Simulation summary

Q: What does HSE06+SOC give for electrons in columbite-type MgV2O6 (Pbcn) (remark: The electrons are so heavy that they may hop rather than move in bands, which the calculation assumes)?
A: The S at carrier concentration 1e+18 cm⁻³ and T = 600 K is -802 uV/K, the S at carrier concentration 1e+19 cm⁻³ and T = 600 K is -603 uV/K, the S at carrier concentration 1e+20 cm⁻³ and T = 600 K is -406 uV/K and the S at carrier concentration 1e+21 cm⁻³ and T = 600 K is -212 uV/K.

Task: estimate the HSE06+SOC result for electrons in CaGa2O4 (Ama2).
Answer: S at carrier concentration 1e+18 cm⁻³ and T = 600 K -460 uV/K, S at carrier concentration 1e+19 cm⁻³ and T = 600 K -266 uV/K and S at carrier concentration 1e+20 cm⁻³ and T = 600 K -101 uV/K

Q: What does r²SCAN+SOC give for electrons in Cs2CdFe(CN)6 (Fm-3m)?
A: The S at carrier concentration 1e+18 cm⁻³ and T = 600 K is -801 uV/K, the S at carrier concentration 1e+19 cm⁻³ and T = 600 K is -602 uV/K, the S at carrier concentration 1e+20 cm⁻³ and T = 600 K is -404 uV/K and the S at carrier concentration 1e+21 cm⁻³ and T = 600 K is -208 uV/K.

Q: What does r²SCAN+SOC give for holes in MoP2O8 (P21212) (remark: The holes are so heavy that they may hop rather than move in bands, which the calculation assumes)?
A: The S at carrier concentration 1e+18 cm⁻³ and T = 600 K is 815 uV/K, the S at carrier concentration 1e+19 cm⁻³ and T = 600 K is 617 uV/K, the S at carrier concentration 1e+20 cm⁻³ and T = 600 K is 418 uV/K and the S at carrier concentration 1e+21 cm⁻³ and T = 600 K is 215 uV/K.

Task: estimate the HSE06+SOC result for holes in Sr3As4 (Fdd2).
Answer: S at carrier concentration 1e+18 cm⁻³ and T = 600 K 686 uV/K, S at carrier concentration 1e+19 cm⁻³ and T = 600 K 488 uV/K, S at carrier concentration 1e+20 cm⁻³ and T = 600 K 291 uV/K and S at carrier concentration 1e+21 cm⁻³ and T = 600 K 111 uV/K

Q: What does r²SCAN+SOC give for holes in TlCu3Se2 (C2/m, no. 12) (remark: The undoped crystal's own electrons and holes change the coefficient by 10 μV/K or more up to 10¹⁹ per cm³ at 300 K, up to 10²⁰ at 600 K and up to 10²⁰ at 900 K, and the second set's often at heavier doping and lower temperature too. Those values, of which some even have their sign reversed, hang on the gap, and on giving electrons and holes the same relaxation time. r2SCAN usually makes a gap too narrow. HSE06 gives these bands a gap of 0.62 eV)?
A: The S at carrier concentration 1e+18 cm⁻³ and T = 600 K is -77 uV/K, the S at carrier concentration 1e+19 cm⁻³ and T = 600 K is -10 uV/K, the S at carrier concentration 1e+20 cm⁻³ and T = 600 K is 203 uV/K and the S at carrier concentration 1e+21 cm⁻³ and T = 600 K is 93 uV/K.

Task: estimate the r²SCAN+SOC result for electrons in Rb3ScCl6 (Fm-3m).
Answer: S at carrier concentration 1e+18 cm⁻³ and T = 600 K -791 uV/K, S at carrier concentration 1e+19 cm⁻³ and T = 600 K -593 uV/K, S at carrier concentration 1e+20 cm⁻³ and T = 600 K -394 uV/K and S at carrier concentration 1e+21 cm⁻³ and T = 600 K -193 uV/K

Task: estimate the HSE06+SOC result for holes in Ba2MgP2 (Ibam, no. 72).
Answer: S at carrier concentration 1e+18 cm⁻³ and T = 600 K 590 uV/K, S at carrier concentration 1e+19 cm⁻³ and T = 600 K 396 uV/K, S at carrier concentration 1e+20 cm⁻³ and T = 600 K 229 uV/K and S at carrier concentration 1e+21 cm⁻³ and T = 600 K 103 uV/K

Task: estimate the HSE06+SOC result for holes in TiTa(PO4)3 (R3c, no. 161) (remark: The holes are so heavy that they may hop rather than move in bands, which the calculation assumes).
Answer: S at carrier concentration 1e+18 cm⁻³ and T = 600 K 782 uV/K, S at carrier concentration 1e+19 cm⁻³ and T = 600 K 584 uV/K, S at carrier concentration 1e+20 cm⁻³ and T = 600 K 385 uV/K and S at carrier concentration 1e+21 cm⁻³ and T = 600 K 189 uV/K

Q: What does r²SCAN+SOC give for holes in MgHg2Te3 (Cc, no. 9) (remark: The undoped crystal's own electrons and holes change the coefficient by 10 μV/K or more up to 10¹⁸ per cm³ at 600 K and up to 10¹⁹ at 900 K, and the second set's often at heavier doping and lower temperature too. Those values, of which some even have their sign reversed, hang on the gap, and on giving electrons and holes the same relaxation time. r2SCAN usually makes a gap too narrow. HSE06 gives these bands a gap of 0.77 eV)?
A: The S at carrier concentration 1e+18 cm⁻³ and T = 600 K is 483 uV/K, the S at carrier concentration 1e+19 cm⁻³ and T = 600 K is 368 uV/K, the S at carrier concentration 1e+20 cm⁻³ and T = 600 K is 184 uV/K and the S at carrier concentration 1e+21 cm⁻³ and T = 600 K is 59 uV/K.

Q: What does HSE06+SOC give for holes in ordered W0.5Mo0.5S2 (P-3m1, no. 164)?
A: The S at carrier concentration 1e+18 cm⁻³ and T = 600 K is 524 uV/K, the S at carrier concentration 1e+19 cm⁻³ and T = 600 K is 326 uV/K, the S at carrier concentration 1e+20 cm⁻³ and T = 600 K is 144 uV/K and the S at carrier concentration 1e+21 cm⁻³ and T = 600 K is 60 uV/K.

Task: estimate the HSE06+SOC result for electrons in Ba6ZrO8 (Fm-3m).
Answer: S at carrier concentration 1e+18 cm⁻³ and T = 600 K -600 uV/K, S at carrier concentration 1e+19 cm⁻³ and T = 600 K -405 uV/K, S at carrier concentration 1e+20 cm⁻³ and T = 600 K -233 uV/K and S at carrier concentration 1e+21 cm⁻³ and T = 600 K -106 uV/K

Q: What does r²SCAN+SOC give for electrons in lithium niobite (LiNbO2) (R3m, no. 160)?
A: The S at carrier concentration 1e+18 cm⁻³ and T = 600 K is -818 uV/K, the S at carrier concentration 1e+19 cm⁻³ and T = 600 K is -620 uV/K, the S at carrier concentration 1e+20 cm⁻³ and T = 600 K is -422 uV/K and the S at carrier concentration 1e+21 cm⁻³ and T = 600 K is -228 uV/K.

Q: What does r²SCAN+SOC give for holes in Ti2FePtSb2 (I-42d, no. 122) (remark: The undoped crystal's own electrons and holes change the coefficient by 10 μV/K or more up to 10¹⁹ per cm³ at 900 K, and the second set's often at heavier doping and lower temperature too. Those values hang on the gap, and on giving electrons and holes the same relaxation time. HSE06 gives these bands a gap of 1.55 eV)?
A: The S at carrier concentration 1e+18 cm⁻³ and T = 600 K is 788 uV/K, the S at carrier concentration 1e+19 cm⁻³ and T = 600 K is 591 uV/K, the S at carrier concentration 1e+20 cm⁻³ and T = 600 K is 395 uV/K and the S at carrier concentration 1e+21 cm⁻³ and T = 600 K is 209 uV/K.

Q: What does HSE06+SOC give for electrons in AgIn5Se4S4 (P-42m)?
A: The S at carrier concentration 1e+18 cm⁻³ and T = 600 K is -366 uV/K, the S at carrier concentration 1e+19 cm⁻³ and T = 600 K is -181 uV/K and the S at carrier concentration 1e+20 cm⁻³ and T = 600 K is -58 uV/K.

Task: estimate the r²SCAN+SOC result for holes in chalcopyrite AgGaS2 (I-42d).
Answer: S at carrier concentration 1e+18 cm⁻³ and T = 600 K 716 uV/K, S at carrier concentration 1e+19 cm⁻³ and T = 600 K 519 uV/K, S at carrier concentration 1e+20 cm⁻³ and T = 600 K 327 uV/K and S at carrier concentration 1e+21 cm⁻³ and T = 600 K 158 uV/K

Task: estimate the r²SCAN+SOC result for holes in Y2CF2 (P-3m1, no. 164) (remark: The undoped crystal's own electrons and holes change the coefficient by 10 μV/K or more up to 10¹⁸ per cm³ at 900 K, and the second set's often at heavier doping and lower temperature too. Those values hang on the gap, and on giving electrons and holes the same relaxation time. r2SCAN usually makes a gap too narrow. HSE06 gives these bands a gap of 1.94 eV).
Answer: S at carrier concentration 1e+18 cm⁻³ and T = 600 K 826 uV/K, S at carrier concentration 1e+19 cm⁻³ and T = 600 K 628 uV/K, S at carrier concentration 1e+20 cm⁻³ and T = 600 K 430 uV/K and S at carrier concentration 1e+21 cm⁻³ and T = 600 K 237 uV/K

Task: estimate the r²SCAN+SOC result for holes in B1 potassium hydride.
Answer: S at carrier concentration 1e+18 cm⁻³ and T = 600 K 855 uV/K, S at carrier concentration 1e+19 cm⁻³ and T = 600 K 657 uV/K, S at carrier concentration 1e+20 cm⁻³ and T = 600 K 459 uV/K and S at carrier concentration 1e+21 cm⁻³ and T = 600 K 264 uV/K

Q: What does HSE06+SOC give for holes in Y3NbO7 (P-1)?
A: The S at carrier concentration 1e+18 cm⁻³ and T = 600 K is 782 uV/K, the S at carrier concentration 1e+19 cm⁻³ and T = 600 K is 584 uV/K, the S at carrier concentration 1e+20 cm⁻³ and T = 600 K is 386 uV/K and the S at carrier concentration 1e+21 cm⁻³ and T = 600 K is 195 uV/K.

Q: What does HSE06+SOC give for electrons in ZrP2O6F2 (P-3m1)?
A: The S at carrier concentration 1e+18 cm⁻³ and T = 600 K is -649 uV/K, the S at carrier concentration 1e+19 cm⁻³ and T = 600 K is -451 uV/K, the S at carrier concentration 1e+20 cm⁻³ and T = 600 K is -256 uV/K and the S at carrier concentration 1e+21 cm⁻³ and T = 600 K is -83 uV/K.

Q: What does r²SCAN+SOC give for holes in LuCuSn (P63mc) (remark: The undoped crystal's own electrons and holes change the coefficient by 10 μV/K or more up to 10²¹ per cm³ at 300 K, up to 10²¹ at 600 K and up to 10²¹ at 900 K, and the second set's often at heavier doping and lower temperature too. Those values, of which some even have their sign reversed, hang on the overlap, and on giving electrons and holes the same relaxation time. r2SCAN can close a real gap. HSE06 gives these bands no gap)?
A: The S at carrier concentration 1e+18 cm⁻³ and T = 600 K is -22 uV/K, the S at carrier concentration 1e+19 cm⁻³ and T = 600 K is -22 uV/K, the S at carrier concentration 1e+20 cm⁻³ and T = 600 K is -22 uV/K and the S at carrier concentration 1e+21 cm⁻³ and T = 600 K is -9 uV/K.

Task: estimate the HSE06+SOC result for electrons in Sr5Si2N6 (C2/c, no. 15).
Answer: S at carrier concentration 1e+18 cm⁻³ and T = 600 K -470 uV/K, S at carrier concentration 1e+19 cm⁻³ and T = 600 K -276 uV/K and S at carrier concentration 1e+20 cm⁻³ and T = 600 K -105 uV/K

Q: What does HSE06+SOC give for holes in RbNbB2O6 (Pmn2_1, no. 31)?
A: The S at carrier concentration 1e+18 cm⁻³ and T = 600 K is 764 uV/K, the S at carrier concentration 1e+19 cm⁻³ and T = 600 K is 566 uV/K, the S at carrier concentration 1e+20 cm⁻³ and T = 600 K is 368 uV/K and the S at carrier concentration 1e+21 cm⁻³ and T = 600 K is 168 uV/K.

Q: What does r²SCAN+SOC give for holes in LiSrN (P42/mmc) (remark: The undoped crystal's own electrons and holes change the coefficient by 10 μV/K or more up to 10¹⁸ per cm³ at 600 K and up to 10¹⁹ at 900 K, and the second set's often at heavier doping and lower temperature too. Those values, of which some even have their sign reversed, hang on the gap, and on giving electrons and holes the same relaxation time. r2SCAN usually makes a gap too narrow. HSE06 gives these bands a gap of 1.14 eV)?
A: The S at carrier concentration 1e+18 cm⁻³ and T = 600 K is 566 uV/K, the S at carrier concentration 1e+19 cm⁻³ and T = 600 K is 466 uV/K, the S at carrier concentration 1e+20 cm⁻³ and T = 600 K is 272 uV/K and the S at carrier concentration 1e+21 cm⁻³ and T = 600 K is 107 uV/K.

Q: What does r²SCAN+SOC give for electrons in TlAlF4 (I4/mcm)?
A: The S at carrier concentration 1e+18 cm⁻³ and T = 600 K is -646 uV/K, the S at carrier concentration 1e+19 cm⁻³ and T = 600 K is -448 uV/K, the S at carrier concentration 1e+20 cm⁻³ and T = 600 K is -256 uV/K and the S at carrier concentration 1e+21 cm⁻³ and T = 600 K is -98 uV/K.

Task: estimate the r²SCAN+SOC result for holes in SrZn2WN4 (I-42m, no. 121).
Answer: S at carrier concentration 1e+18 cm⁻³ and T = 600 K 750 uV/K, S at carrier concentration 1e+19 cm⁻³ and T = 600 K 552 uV/K, S at carrier concentration 1e+20 cm⁻³ and T = 600 K 358 uV/K and S at carrier concentration 1e+21 cm⁻³ and T = 600 K 194 uV/K

Q: What does r²SCAN+SOC give for holes in Pd2OF2 (I4_1/amd, no. 141) (remark: The undoped crystal's own electrons and holes change the coefficient by 10 μV/K or more up to 10¹⁹ per cm³ at 900 K, and the second set's often at heavier doping and lower temperature too. Those values, of which some even have their sign reversed, hang on the gap, and on giving electrons and holes the same relaxation time. r2SCAN usually makes a gap too narrow. HSE06 gives these bands a gap of 2.87 eV; The holes are so heavy that they may hop rather than move in bands, which the calculation assumes)?
A: The S at carrier concentration 1e+18 cm⁻³ and T = 600 K is 876 uV/K, the S at carrier concentration 1e+19 cm⁻³ and T = 600 K is 679 uV/K, the S at carrier concentration 1e+20 cm⁻³ and T = 600 K is 481 uV/K and the S at carrier concentration 1e+21 cm⁻³ and T = 600 K is 282 uV/K.

Task: estimate the HSE06+SOC result for electrons in LiAsF6 (R-3).
Answer: S at carrier concentration 1e+18 cm⁻³ and T = 600 K -598 uV/K, S at carrier concentration 1e+19 cm⁻³ and T = 600 K -400 uV/K, S at carrier concentration 1e+20 cm⁻³ and T = 600 K -210 uV/K and S at carrier concentration 1e+21 cm⁻³ and T = 600 K -69 uV/K

Task: estimate the r²SCAN+SOC result for electrons in tungsten diselenide (WSe2) (P-6m2, no. 187) (remark: The undoped crystal's own electrons and holes change the coefficient by 10 μV/K or more up to 10¹⁸ per cm³ at 900 K, and the second set's often at heavier doping and lower temperature too. Those values hang on the gap, and on giving electrons and holes the same relaxation time. r2SCAN usually makes a gap too narrow. HSE06 gives these bands a gap of 1.42 eV).
Answer: S at carrier concentration 1e+18 cm⁻³ and T = 600 K -650 uV/K, S at carrier concentration 1e+19 cm⁻³ and T = 600 K -453 uV/K, S at carrier concentration 1e+20 cm⁻³ and T = 600 K -267 uV/K and S at carrier concentration 1e+21 cm⁻³ and T = 600 K -125 uV/K

Task: estimate the r²SCAN+SOC result for electrons in CdBeS2 (I-42d, no. 122).
Answer: S at carrier concentration 1e+18 cm⁻³ and T = 600 K -426 uV/K, S at carrier concentration 1e+19 cm⁻³ and T = 600 K -234 uV/K and S at carrier concentration 1e+20 cm⁻³ and T = 600 K -85 uV/K

Q: What does HSE06+SOC give for electrons in RbSbS2 (P-1)?
A: The S at carrier concentration 1e+18 cm⁻³ and T = 600 K is -706 uV/K, the S at carrier concentration 1e+19 cm⁻³ and T = 600 K is -508 uV/K, the S at carrier concentration 1e+20 cm⁻³ and T = 600 K is -310 uV/K and the S at carrier concentration 1e+21 cm⁻³ and T = 600 K is -119 uV/K.

Q: What does HSE06 hybrid DFT give for holes in MgAgAs-type HoAuSn?
A: The S at carrier concentration 1e+18 cm⁻³ and T = 600 K is 9 uV/K, the S at carrier concentration 1e+19 cm⁻³ and T = 600 K is 117 uV/K, the S at carrier concentration 1e+20 cm⁻³ and T = 600 K is 184 uV/K and the S at carrier concentration 1e+21 cm⁻³ and T = 600 K is 55 uV/K.